Calculated properties

* Hg₇S₂Te₅ (R3m, no. 160), under an applied pressure of 1 GPa: r²SCAN (V − V_0)/V_0 -2.173 %
* HfTa₂Pt₂S₁₀ (C2/m, no. 12): r2SCAN+D3(BJ) electronic density of states near the Fermi level (within about 0.4 eV) 0.289 states/eV per atom
* Ba2BiTaO6 (C2/m), -1.5% biaxial strain in the (010) plane: HLE16 direction-averaged hole mass m_h (harmonic mean) 0.445 mₑ
* ScAg₃As₂O₈ (C2/m, no. 12), ε_biax = +2.4% in the (100) plane: HSE computed electronic band gap 2.69 eV
* Pb2Ti3O8 (C2/m): PBEsol0 computed electronic band gap 3.56 eV
* Ge₇SSe₅Te (R3m, no. 160): GGA-PBEsol (remark: doubtful: it relaxed to a cell whose proportions differ from the given one's by over 8%) formation energy -0.22 eV/atom
* InAl₄PSb₄ (I4̄, no. 82): HSE computed electronic band gap 1.78 eV
* InGa₄AlP₆ (Pmm2, no. 25), +3% [001] uniaxial strain, lateral dimensions fixed: GGA-PBEsol direction-averaged hole mass m_h (harmonic mean) 0.224 mₑ, elastic strain energy 6.999 meV atom⁻¹, σ (uniaxial, tension positive) 3.669 GPa